Calculated properties

Calculations on the 11 O atoms (those within 4 Å of the defect) at an O vacancy (charge 0; the missing O was bonded to 3 In; nearest metals In at 1.9 Å, In at 2.0 Å, In at 3.0 Å, Zn at 3.3 Å and In at 3.6 Å) in amorphous InGaZnO4 of low density (4.75 g/cm³) with r²SCAN (remark: not checked against measurements; a learned potential made the glass) yield a mean initial-state O 1s binding-energy shift (relative to the same atoms without the defect) of -0.11 eV.